Formula; Symmetry; System; Method; Remark; Result
In₃AgLa₂; P3m1, No. 156; (112̄0)-oriented surface, 7.3 Å film; r2SCAN; -; DOS near E_F (about ±0.2 eV) 0.869 states/eV per atom
MoCr; Pm-3m; (110) surface, 12.7 Å film; MS-PBEl; -; DOS near E_F (about ±0.2 eV) 0.802 states/eV per atom
MoWTa; -; (100)-oriented slab, about 13 Å thick, with Ti for the outermost Mo; PBEsol; -; DOS near E_F (about ±0.2 eV) 0.930 states/eV per atom
SnCu₂Au₂Sb; I4mm, No. 107; (100)-oriented surface, 6.2 Å film; r2SCAN+D3(BJ)-ATM+SOC; doubtful; DOS near E_F (about ±0.2 eV) 0.358 states/eV per atom
In₄AuTi₅; P4/mmm, No. 123; (110)-oriented surface, 8.3 Å film; r2SCAN; -; DOS near E_F (about ±0.2 eV) 1.174 states/eV per atom
Ni₂Nb; Cmcm, No. 63; (100)-oriented surface, 7.8 Å film; HSEsol; -; DOS near E_F (about ±0.2 eV) 0.734 states/eV per atom
Mg₂BaGe₂; I4/mmm, No. 139; (100)-oriented surface, 9.2 Å film; rVV10; doubtful; DOS near E_F (about ±0.2 eV) 0.326 states/eV per atom
FeAs; -; (001)-oriented slab, about 9 Å thick, with Bi for the outermost As; r2SCAN; -; "DOS near E_F (about ±0.2 eV) 0.604 states/eV per atom; spin polarisation in the vicinity of the Fermi level -29.91 %; maximum local spin moment 2.580 μB"
SrPtIn; P-62m; -; r2SCAN+SOC; -; DOS near E_F (about ±0.2 eV) 0.519 states/eV per atom
Zr₃O; -; (112̄0)-oriented slab, about 11 Å thick, with Hf for the outermost Zr; PBEsol; -; DOS near E_F (about ±0.2 eV) 0.806 states/eV per atom
SnLa; Cmcm, No. 63; (001)-oriented surface, 13.2 Å film; r2SCAN+SOC; -; DOS near E_F (about ±0.2 eV) 0.690 states/eV per atom
MnRuCoGa; F-43m; (110) surface, 4.1 Å film; r2SCAN; -; "DOS near E_F (about ±0.2 eV) 0.612 states/eV per atom; spin polarisation in the vicinity of the Fermi level -16.22 %; maximum local spin moment 4.264 μB"
LaIrRhAs2; P4/nmm; (100) surface, 8.6 Å film; rev-vdW-DF2; -; DOS near E_F (about ±0.2 eV) 0.545 states/eV per atom
LaIr2B2C; I4/mmm; (100) surface, 7.7 Å film; r2SCAN+SOC; -; DOS near E_F (about ±0.2 eV) 0.395 states/eV per atom
Sc2HfB6; P6/mmm; (10-10) surface, 9.4 Å film; HSE06; -; DOS near E_F (about ±0.2 eV) 0.213 states/eV per atom
Cu₄Pt₃; I4/mmm, No. 139; -; r2SCAN; -; DOS near E_F (about ±0.2 eV) 0.547 states/eV per atom
ZnCo₂V₂; P4/mbm, No. 127; (100)-oriented surface, 10.1 Å film; LDA; -; "DOS near E_F (about ±0.2 eV) 1.117 states/eV per atom; spin polarisation in the vicinity of the Fermi level 14.38 %; maximum local spin moment 1.313 μB"
Cu₄Ni₃; C2/m, No. 12; (100)-oriented surface, 10.8 Å film; PBEsol; -; "DOS near E_F (about ±0.2 eV) 1.018 states/eV per atom; spin polarisation in the vicinity of the Fermi level -37.73 %; maximum local spin moment 0.479 μB"
GaFe₃Ta₂; P6₃/mmc, No. 194; (101̄0)-oriented surface, 12.5 Å film; r2SCAN; -; "DOS near E_F (about ±0.2 eV) 0.786 states/eV per atom; spin polarisation in the vicinity of the Fermi level 33.58 %; maximum local spin moment 2.999 μB"
Ag₇Au₃; C2/m, No. 12; (100)-oriented surface, 14.4 Å film; PBEsol; -; DOS near E_F (about ±0.2 eV) 0.317 states/eV per atom
TiHg; -; (101) film, about 14 Å thick, with Ag for the outermost Hg; HSE12; -; "DOS near E_F (about ±0.2 eV) 0.372 states/eV per atom; spin polarisation in the vicinity of the Fermi level 19.49 %; maximum local spin moment 1.738 μB"
Al₄Ni₃Pt; I4/mmm, No. 139; (100)-oriented surface, 8.2 Å film; BEEF-vdW; -; DOS near E_F (about ±0.2 eV) 0.441 states/eV per atom
ScGe₂; Cmcm, No. 63; -; HISS; -; DOS near E_F (about ±0.2 eV) 0.307 states/eV per atom
Fe2Co3Ni2; -; (100) film, about 8 Å thick (on the ordered crystal's own axes), with Mn for the outermost Fe; r2SCAN; -; "DOS near E_F (about ±0.2 eV) 0.679 states/eV per atom; spin polarisation in the vicinity of the Fermi level -59.40 %; maximum local spin moment 4.102 μB"